## Ca₂WSeO₈ in P2/c, No. 13, uniaxially strained by +1.5% along [100]
PET-OMAD-S+D3(BJ) (machine-learned potential) results
energy difference ΔE with respect to the unstrained lattice: 0.756 meV/atom
uniaxial stress (tension positive): 1.286 GPa

## MgZnLa2In2 in Immm
r²SCAN results
K0: 48 GPa